Benchmark for TiGe (Pnma)

### Resistivity at 300 K
| source | value | notes |
|---|---|---|
| measured | 152.2 μΩ cm | 298 K |
| phonons alone in r²SCAN, at 300 K | 30.22 μΩ cm | calculated |
| PBEsol | 27.07 μΩ cm | calculated |
| r2SCAN | 30 μΩ cm | calculated |